Simulation summary

When a neutral Cr-site vacancy in CrSi2 in I4/mmm (calculated in a cell of 27 atoms) is calculated with DFT (r2SCAN), the density of states within about 0.4 eV of the Fermi level is 0.126 states/eV per atom.
When a hcp Cd(0001) slab (7.9 Å thin film) is calculated with DFT-PBE, the work function is 4.00 eV. Measurements on Cd (P63/mmc) find a work function of 4.22 eV (relatively uncertain, contact potential difference).
When cubic SrTiO3 in Pm-3m is calculated with rigid-ion Morse (force field), the bulk modulus is 169 GPa. In experiments on it, the bulk modulus is 174 GPa.
When a neutral S-site vacancy in a sheet of WS2 (calculated in a cell of 36 atoms) is calculated with DFT-PBE, the electron affinity is 4.40 eV.
When an isolated sheet of PtPdTe2S2 is calculated with RPBE, the ionization energy is 4.75 eV.
When a ZrMgN2(11-20) slab in R-3m (8.0 Å thin film) is calculated with rVV10 (remark: doubtful: it includes the strain energy of another functional's geometry), the surface energy is 2.75 J/m².
We ran HSE03 on neutral Sb on the As site (site 2 of 4) in Ga3As2Sb in P3m1 (calculated in a cell of 36 atoms) and found that its theoretical gap between filled and empty levels is 0.000 eV.
We ran DFT-PBE on a L10-ordered GaMn(110) slab (7.7 Å thin film) and found that its mean distance to the nearest neighbour is 2.625 Å, its distance between the film's outermost nuclei is 6.077 Å and its shortest distance between two atoms is 2.592 Å.
We ran DFT (r2SCAN) on a neutral N-site vacancy (next to 3 Ge and 1 Si) in ordered Ge2.5Si0.5N4 in F-43m (supercell size: 28 atoms, reference: pure elements) (remark: doubtful: it includes the strain energy of another functional's geometry) and found that its formation energy is 3.89 eV.
When a SnCuNi2(100) slab in Ama2 (6.5 Å thin film) is calculated with RPBE (remark: doubtful: it includes the strain energy of another functional's geometry), the surface energy is 1.17 J/m².
When a PtCrTe4(10-10) slab in P-3m1 (6.9 Å thin film) is calculated with DFT-PBEsol, the density of states within about 0.2 eV of the Fermi level is 0.546 states/eV per atom, the spin polarisation near the Fermi level is 5.87 % and the largest spin moment on one atom is 2.689 μB.
We ran optB88-vdW on Se on the Br site (site 2 of 4) in ordered Hf0.5Zr0.5Br4 in P2 (site fraction 1/32) and found that its net spin moment of the cell is 1 μB and its largest spin moment on one atom is 0.780 μB.